First-principles data

Compound, Symmetry, Functional, Result
cubic ScAuZnIn, F4̄3m, r²SCAN, states at the Fermi level per eV per atom of its element (Sc 3d) 0.52; states at the Fermi level per eV per atom of its element (Au 5d) 0.054; states at the Fermi level per eV per atom of its element (Zn 3d) 0.005; states at the Fermi level per eV per atom of its element (In 5s) 0.027; states at the Fermi level per eV per atom of its element (In 5p) 0.20
SrCu2Si, R-3m, r²SCAN, mean Bader basin volume (Sr) 20.6 Å³; mean Bader basin volume (Cu) 17.4 Å³; mean Bader basin volume (Si) 22.8 Å³
Sc2FeAuC, P4/mmm, r²SCAN, absorption of a small sphere in water (400 to 700 nm) 17 μm²/μm³; absorption of a small sphere in water (700 to 1350 nm) 8.9 μm²/μm³
tetragonal SrVO₃, I4/mcm, r2SCAN+U, quadrupole coupling size (V) 3.84 MHz; highest NQR line (V) 0.771 MHz
rhombohedral SrNbF₆, R3̄m, r²SCAN, calculated band gap 0.73 eV
triclinic AgV₂O₆, P1̄, r²SCAN, calculated least direct gap 0.61 eV
monoclinic KGdGeSe₄, P2₁, r2SCAN+rVV10, hole mass (along b) 0.28 m_e; hole mass (at 7° from a) 2.9 m_e; hole mass (at 7° from the normal to the ab plane) 8.1 m_e
Hf7Co2Bi2, Imm2, r²SCAN, volume 20.9 Å³/atom
monoclinic Cs₃NdCr₃O₁₂, C2/c, r²SCAN, mean Bader basin volume (Cs) 36.5 Å³; mean Bader basin volume (Nd) 16.0 Å³; mean Bader basin volume (Cr) 7.2 Å³; mean Bader basin volume (O) 17.6 Å³
La3CBi, Pm-3m, r2SCAN+rVV10, nearest neighbours (La–C) 2.60 Å; nearest neighbours (La–Bi) 3.68 Å
tetragonal MgZr₂Al₂, P4/mbm, r²SCAN, shear modulus 65.8 GPa; Young's modulus 160 GPa; Poisson ratio 0.22; density 4.29 g/cm³; hydrostatic bulk modulus 95.0 GPa; universal anisotropy index 1.6
tetragonal Ta₂Sn, I4/mmm, r²SCAN, shear modulus 92.0 GPa; Young's modulus 235 GPa; Poisson ratio 0.28; density 14 g/cm³; hydrostatic bulk modulus 177 GPa; universal anisotropy index 0.28
BaNi3Al2, P6/mmm, r²SCAN, "electrons per atom (filled shells, Ba 5p) 5.9; band centre from the Fermi level (filled shells, Ba 5p) -13.35 eV; electrons per atom (filled shells, Ni 3d) 9.0; band centre from the Fermi level (filled shells, Ni 3d) -1.92 eV; electrons per atom (filled shells, Al 3p) 2.5; band centre from the Fermi level (filled shells, Al 3p) -3.23 eV"
orthorhombic YbNiGa₄, Cmcm, r²SCAN, interband ε2 (3 eV) 16; interband ε2 (5 eV) 6.8
NiPtSbO6, P42nm, r2SCAN+U, site moments (Ni) 1.75 μB; site moments (Pt) 0.30 μB
C22H26F4I2N4O2, P-1, r2SCAN+rVV10, shear modulus 6.4 GPa; Young's modulus 16.6 GPa; Poisson ratio 0.30; density 2.01 g/cm³; hydrostatic bulk modulus 13.1 GPa; universal anisotropy index 4.5